At the hybrid DFT (HSE06) level, SnAgZr [I4mm] shows an atomic volume of 21.0 Å3/atom.